DFT results

| compound | space group | theory | average volume per atom [Å3/atom] |
|---|---|---|---|
| Rb4SnGeSe6 | #1 | r²SCAN+rVV10 | 34.6 |